Computed values

| Crystal | System | Functional | Remark | Result |
|---|---|---|---|---|
| amorphous SiO2 with 4.1 OH sites per square nanometer on which Ru(PhEt)(Et-chd) has chemisorbed by Ru-O bond formation and H transfer from surface O-H to the Et-chd ligand | reaction Ru(PhEt)(Et-chd·H)* + H2 → RuH(PhEt)(Et-chd·H)* + H* (with that H on an atom that held the fragment), cell footprint 1.45 nm² | HSE06-D3(BJ)//r²SCAN+rVV10 | not checked against measurements; a lower path may exist; one patch of a glass that a learned potential made; other bonds change too; the precursor's own reaction is doubtful; the saddle may be that of another motion; the slab has a lower form | activation barrier (from the adsorbed state) 0.71 eV; transition-state energy (relative to the separated reactants) 0.62 eV |
| gaseous Rh(Me-amd)(CO) | name: carbonyl(N,N'-dimethylacetamidinato)rhodium | binary-encounter-Bethe (BEB) theory on Hartree-Fock orbitals with an ωB97M-V threshold | not checked against measurements; Hartree-Fock's electronic state may differ from DFT's | peak total electron-impact ionization cross section 22.5 Å²; electron energy at the peak of the ionization cross section 80 eV |
| amorphous In-Ga-Zn-O (In:Ga:Zn = 4:2:3) | O atom (bonded to 1 In and 2 Ga; 3.78 Å from the defect) at an O vacancy holding two H (charge 0; as two H on metals; the missing O was bonded to 3 In; nearest metals In at 2.0 Å, In at 2.2 Å, In at 2.3 Å, Ga at 3.0 Å and Zn at 3.1 Å) | DFT (r2SCAN) | not checked against measurements; a learned potential made the glass; with the core hole its sign may differ | initial-state O 1s binding-energy shift (relative to its element's mean in the defect-free film) 0.59 eV; initial-state O 1s binding-energy shift (relative to the same atom without the defect) 0.18 eV |
| initially bare amorphous InGaZnO4 surface at an adsorbed HBr coverage of 3.4 nm⁻² | reaction HBr(g) → HBr(surface, split or whole), simulation cell with a 1.16 nm² cross-section parallel to the surface | rev-vdW-DF2//r²SCAN+rVV10 | not checked against measurements; a rebuilt layer, which a real surface needn't reach; one patch of a glass that a learned potential made | mean reaction energy (from zero up to this coverage) -2.28 eV; mean reaction energy (from 1.7 per nm² up to this coverage) -2.28 eV |
| BNB(ads) → BN(ads) + B(ads) on the Ru(10-15) surface | - | harmonic transition-state theory on optB88-vdW//rev-vdW-DF2 | the same calculation in rev-vdW-DF2 missed its lab check on barriers | log10 of the forward rate constant in s⁻¹ (200 °C) 0.7; log10 of the forward rate constant in s⁻¹ (300 °C) 2.9; log10 of the forward rate constant in s⁻¹ (400 °C) 4.4; log10 of the backward rate constant in s⁻¹ (300 °C, per site at unit coverages) 0.5 |
| hydroxylated α-Al2O3(0001) with a bridging OH density of 15.3 nm⁻² | band of the O-Si stretch of SiH2 bonded to Cl and O (one mode per cell) at the reacting site after the step O-H* + SiH2Cl2 → O-SiH2Cl* + HCl, cell covering 1.4 square nanometres | DFT (PBEsol) | such values missed their lab check in r2SCAN+rVV10; the product may have lower forms | harmonic wavenumber 938 cm-1 |
| amorphous Ta2O5 with 4.7×10¹⁴ OH/cm² | reaction O-Hf(C5H5)(NMe2)2* + H2O → O-Hf(C5H5)(NMe2)(OH)* + HNMe2 (co-reactant's ligand exchange; following O-H* + HfCp(NMe2)3 → O-Hf(C5H5)(NMe2)2* + HNMe2; the grafted Hf is bonded to one O of the surface), cell cross-section 1.27 nm² parallel to the surface | r²SCAN+rVV10 | one patch of a glass that a learned potential made | Bader charge of the reacting Hf atom at the transition state 2.45 e; Bader charge of the reacting N atom at the transition state -1.22 e |
| clean NiSi(010) (Pnma setting, b the shortest axis) | surface Ni atom (bonded to 4 Si, and to S of the adsorbate; 0.2 Å above the adsorbate-free surface's top heavy atom; one of 2 alike) beside intact adsorbed H2S, 0.89 nm⁻² coverage | RPBE ΔSCF on r²SCAN+rVV10 geometries | its lab check passed, but had no case like this; the thin slab distorts; the surface is metastable, as it has a lower form; its calibration, in a metal, may not carry over; at best metastable, as a reacted form is lower; a bond of the surface opens | core-level Ni 2p3/2 binding energy (from the Fermi level, calibrated to one measured line) 852.94 eV |